Computed values

## ZrB2 [P6/mmm, no. 191], Cl at an interstitial site, in equilibrium with Cl2 at 1 bar, compound phases excluded
r²SCAN+rVV10 on rescaled r²SCAN geometries results
remark: not checked against measurements
log10 of the chlorine solubility (atoms per host atom) at 100 °C: -152.9
log10 of the chlorine solubility (atoms per host atom) at 400 °C: -87.0
log10 of the chlorine solubility (atoms per host atom) at 800 °C: -56.4

## (CH3)2NNH2(ads) → CH3N(CH2)NH2(ads) + H(ads) on Ru(0001) with 1.3 nm⁻² of preadsorbed 2,3-dimethylbutadiene, 1.59 nm² cell, dmbd: 2,3-dimethylbutadiene
r²SCAN+rVV10//rev-vdW-DF2 results
remark: the same calculation in rev-vdW-DF2 missed its lab check on clean surfaces' barriers; any barrier to entering the layer is left out
apparent activation barrier, referenced to the gas-phase reactant: -1.05 eV

## a-Ga2O3, Ga atom (bonded to 4 O and 1 H; to 5 O without the defect; 1.92 Å from the defect) at an O vacancy holding one H (charge +1; as H on metal; the missing O was bonded to 3 Ga; nearest metals Ga at 1.9 Å, Ga at 2.0 Å, Ga at 2.4 Å, Ga at 2.8 Å and Ga at 3.6 Å)
r2SCAN results
remark: not checked against measurements; a learned potential made the glass; without the cell's charged background, about 0.2 eV higher per unit of positive charge; with the core hole its sign may differ
Ga 1s binding energy shift without final-state effects, relative to the Ga average in the defect-free film: 0.77 eV
defect-induced initial-state shift in the Ga 1s binding energy of the same atom: 0.65 eV

## monoclinic ZrO2 [P2_1/c, no. 14], Sc at the Zr position paired with C at the O position, charge 0, spin 1/2, on the O site with 3 Zr at a mean 2.09 Å, about C1 symmetry, nucleus: Sc with 6 O at 2.07 to 2.26 Å and 1 C at 2.30 Å, part of the defect, 2.3 Å from the atom with the most spin
HSE06 results
remark: this charge is never the stable one
local spin population from Voronoi analysis: 0.049 electrons
s-projected spin magnetization within the atom's PAW sphere: 0.001 electrons
site-projected net spin of p character (PAW sphere): 0.007 electrons
d contribution to the site's PAW-sphere spin magnetisation: 0.042 electrons

## monoclinic HfO2 [P2_1/c, no. 14], Os at the Hf position, q = -3, S = 1/2, approximately C1 symmetry
DD-PBE0 on HSE06 geometries results
remark: this charge is never the stable one
net spin magnetization summed over all Hf sites: -0.04 electrons
net spin magnetization summed over all O sites: 0.16 electrons
net spin magnetization summed over all Os sites: 0.89 electrons

## WC [P-6m2, no. 187], Ru randomly substituted for W, defect-to-lattice-site ratio 2.9:100, corresponding to 6% of the tungsten positions
PBEsol results
g(EF), electronic density of states per atom at the Fermi level: 0.12 states/(eV atom)

## MgO [Fm-3m, no. 225], C at the O position, μ_tot(q = +3) = 1 μB, μ_tot(q = +2) = 2 μB, q = +2 in a metastable atomic configuration
DD-r²SCAN results
remark: it has rearranged away from the named sites; one charge is never the lowest (negative U); such values missed their lab check
structural relaxation energy of the q = +3 state from the atomic positions of the q = +2 state: 1.67 eV
Huang–Rhys factor in charge state +3, starting from the geometry of charge state +2: 41
effective vibrational energy ħΩ of the charge +3 state along the +3/+2 configuration coordinate: 34 meV
structural relaxation energy of the q = +2 state from the atomic positions of the q = +3 state: 1.71 eV
Huang–Rhys factor in charge state +2, starting from the geometry of charge state +3: 39
effective vibrational energy ħΩ of the charge +2 state along the +3/+2 configuration coordinate: 37 meV

## cubic Y2O3 [Ia-3, no. 206], N at the O position paired with N at the O position, charge +1, spin 1/2, about C2 symmetry, nucleus: O with 4 Y at 2.24 to 2.33 Å, 2.97 Å from the atom with the most spin, mean of 2 alike
HSE06 results
¹⁷O A_iso: 0.57 MHz
A_dip(¹⁷O) (A∥ = A_iso + 2A_dip): -0.12 MHz
electric quadrupole interaction constant eQV_zz/h of O-17: -1.11 MHz
η_EFG: 0.41
local spin population from Voronoi analysis: -0.001 electrons
site-projected net spin of p character (PAW sphere): -0.001 electrons

## monolayer of NbOI2-structured NbOClI with its Cl above and its I below, lowest form kept from a search in a 1×2 cell, on the polar form's lattice, space group P1
r²SCAN+rVV10 results
remark: not checked against measurements; only roughly relaxed, and may have returned to the polar or another known form
E_rel (reference: polar structure): 1 meV per 8-atom cell
magnitude of ΔV across it: 1.04 V
vertical centre-to-centre distance between the highest and lowest atoms: 4.24 Å

## amorphous mixed oxide of indium, gallium and zinc in the atomic proportions 1:3:6, Zn atom (bonded to 4 O; 3.75 Å from the defect) at an O vacancy (charge 0; the missing O was bonded to 2 Ga and 1 Zn; nearest metals Ga at 1.0 Å, Ga at 2.0 Å, Zn at 2.4 Å, Zn at 3.1 Å and Zn at 3.6 Å)
HSE06 on r²SCAN geometries results
remark: such values missed their lab check; a learned potential made the glass
C_Q(⁶⁷Zn): 18.5 MHz

## wurtzite GaN, Bi at the Ga position, q = +2, n_def = 1 × 10²⁰ cm⁻³, no scattering by free carriers
HSE06 (partly with r²SCAN force constants) + T-matrix and Boltzmann transport results
remark: the same calculation in r2SCAN missed its lab check on dopants that give free carriers; the defect's scattering is probably a little low; from a small supercell, whose images affect the defect strongly
mean phonon-defect scattering rate τ⁻¹ at a frequency of 1 THz: 0.24 ns⁻¹
mean phonon-defect scattering rate τ⁻¹ at a frequency of 1.5 THz: 1.7 ns⁻¹
mean phonon-defect scattering rate τ⁻¹ at a frequency of 2 THz: 8.8 ns⁻¹
mean phonon-defect scattering rate τ⁻¹ at a frequency of 3 THz: 210 ns⁻¹
mean phonon-defect scattering rate τ⁻¹ at a frequency of 4 THz: 69 ns⁻¹
mean phonon-defect scattering rate τ⁻¹ at a frequency of 6 THz: 54 ns⁻¹

## Si(100)-(2×1), with one F on each dimer atom, I atom (bonded to Si of the surface) of reacted SiH2I2 (split into FH2ISi (with F from the slab, with no bond to the surface) and I (on Si)), coverage 0.85 per nm²
HSE06 ΔSCF on r²SCAN+rVV10 geometries results
remark: not checked against measurements; other products may be lower
I 3d5/2 core-electron binding energy shift (ΔCEBE) relative to I bound to Si in an isolated SiH2I2 molecule: -0.86 eV

## O-covered Mo(110) (0.50 ML, threefold sites, 2×1), surface O atom (bonded to 3 Mo, and to Hf of the adsorbate; 0.2 Å above the adsorbate-free surface's top heavy atom; one of 2 alike) beside reacted Hf(OtBu)4 (split into C12H27HfO3 (on O) and C4H9O (on Mo)), surface coverage 0.55 nm⁻²
r²SCAN+rVV10 results
remark: other products may be lower
shortest O-Mo bond distance: 2.07 Å
d_max(O–Mo): 2.19 Å
O–Hf bond length to the adsorbate: 2.35 Å

## amorphous In-Zn-O with In:Zn = 1:3, O atom (bonded to 1 In and 3 Zn; 2.98 Å from the defect) at interstitial H (charge -1; as a hydroxyl; nearest metals Zn at 2.4 Å, Zn at 2.4 Å, Zn at 2.7 Å, Zn at 2.8 Å and Zn at 2.9 Å)
LAK on r²SCAN geometries results
remark: such values missed their lab check; a learned potential made the glass; it may ionize in a larger cell; metals trap two of the electrons, and in HSE06 such forms are almost never as stable as charge +1; includes a lasting rearrangement of the glass
¹⁷O quadrupolar coupling constant C_Q: -2.52 MHz

## amorphous mixed oxide of indium, gallium and zinc in the atomic proportions 1:4:1, O atom (bonded to 2 Ga; 2.99 Å from the defect) at an O vacancy holding one H (charge -1; as H on metal; the missing O was bonded to 2 Ga and 1 Zn; nearest metals Ga at 1.3 Å, Ga at 1.7 Å, Zn at 2.1 Å, Ga at 3.0 Å and Ga at 3.5 Å)
r2SCAN results
remark: not checked against measurements; a learned potential made the glass; metals trap two of the electrons, and in HSE06 such forms are almost never as stable as charge +1; without the cell's charged background, about 0.2 eV higher per unit of positive charge; with the core hole its sign may differ
O 1s binding energy shift without final-state effects, relative to the O average in the defect-free film: -0.40 eV
defect-induced initial-state shift in the O 1s binding energy of the same atom: -0.07 eV

## wurtzite Al0.67Sc0.33N(0001) capacitor with short-circuited Pt(111) electrodes, 8 cation planes thick, ordered alloy with zigzag chains of the rarer cation, fcc Pt strained to fit the film, abrupt single-domain model, polarized from bottom to top, with one added N atom in the layer of cation plane 5 from the bottom, one per 55 Å², neutral cell
LDA on r²SCAN+rVV10 geometries results
remark: not checked against measurements
E_f of the added N vs. N2 at 0 K (uncorrected): 2.51 eV

## C [Fd-3m, no. 227], Li on an interstitial site at the Shockley partial with a 90° angle between Burgers vector and dislocation line, Burgers vector 1/6⟨112⟩, line along ⟨110⟩, glide plane (111), core structure: glide set, with the double-period reconstruction, one defect per 10.1 Å of line
r2SCAN results
d_min(Li–X) in bulk, X = any neighboring atom, charge state +1: 1.63 Å
Löwdin partial charge of Li in the bulk for the +1 charge state: 0.83 e

## alpha-MoTe2, Pb at the Mo position
G0W0@r²SCAN + r²SCAN+rVV10 relaxation energies results
remark: spin-orbit coupling matters here, and is left out; a charge may not be stable; not converged with the cell's size; not checked against measurements
ε(-1/-2) − Ev: 1.00 eV

## amorphous Ga-Zn-O with Ga:Zn = 1:5, Zn atom (bonded to 3 O; 2.42 Å from the defect) at interstitial H (charge -1; as a hydroxyl; nearest metals Zn at 2.3 Å, Zn at 2.3 Å, Zn at 2.4 Å, Zn at 2.4 Å and Zn at 2.5 Å)
r2SCAN results
remark: such values missed their lab check; a learned potential made the glass; it may ionize in a larger cell; metals trap two of the electrons, and in HSE06 such forms are almost never as stable as charge +1; includes a lasting rearrangement of the glass
C_Q(⁶⁷Zn): -22.3 MHz
quadrupolar asymmetry: 0.46

## hydroxylated α-Al2O3(0001) slab bearing 15.3 bridging OH per square nanometer of surface, band of the antisymmetric deformation of CH3 bonded to O (mixed with the umbrella of CH3 bonded to O; 4 modes per cell) at the reacting site after the step O-H* + SiPh(OMe)3 → O-SiPh(OMe)2* + MeOH, 1.4 nm² per periodic cell
r²SCAN+rVV10 results
remark: such values missed their lab check in r2SCAN+rVV10; the product may have lower forms
harmonic vibrational frequency (intensity-weighted average): 1488 cm^-1
ω_harm (D in place of H): 1082 cm^-1

## the aqueous cleavage of the Si-N bond of Si(NHSiH3)F2-NHSiH3 (a cluster model of silicon nitride) by HO2⁻ (keeping its O-O bond), 3 further explicit waters, etchant at 1 mol/L, associative path
ωB97M-V/C-PCM//B3LYP-D4 results
remark: this method missed its lab check; ωB97M-V's Si-N barriers are far below those from measured etch rates
Gibbs free energy barrier at 25 °C (largest rise from the reactants or any preceding minimum): 51.2 kJ/mol
common logarithm of the transition-state theory (TST) rate per bond per second in 1 molar etchant at 25 °C: 3.8

## α-cristobalite SiO2(101) with 4.9 single silanols per nm², O atom (in CrHO3; bonded to Cr; one of 2 alike) of the adsorbed product of the step O-CrO2Cl* + H2O → O-CrO2(OH)* + HCl (earlier: CrO2Cl2 binds at O-H and loses Cl as HCl), coverage 0.61 per nm²
PBEsol ΔSCF on r²SCAN+rVV10 geometries results
remark: its lab check passed, but had no case like this; the product may have lower forms; less sure, as electrons probably drifted into a level that the hole pulls down
O 1s core-level binding energy (CLBE, from the surface's pre-adsorption vacuum level, aligned to one measured peak): 537.23 eV
XPS chemical shift of O 1s from the substrate component: -0.71 eV

## [Au(C2H3O2)2(H2O)2]⁺(aq), square planar, singlet, ligand bound by 2 carboxyl O; ligand, in any protonation state: acetate
ωB97M-V/SMD//B3LYP-D4 with no outer waters results
Au–O(carboxy) WBI: 0.46
Wiberg bond order between Au and coordinated water: 0.37

## antipolar orthorhombic (Pbca) HfO2 with Sc on 6.25% of the cation sites and compensating vacancies on 1.56% of the O sites, clamped to the polar phase's (111) plane at -2% biaxial strain, in its own lowest orientation, one quasi-random Hf30Sc2O63 cell
PBEsol results
remark: not checked against measurements
shortest edge length of the pseudo-cubic unit cell: 4.963 Å
pseudocubic lattice parameter bpc, with apc ≤ bpc ≤ cpc: 5.022 Å
pseudocubic long-axis length: 5.182 Å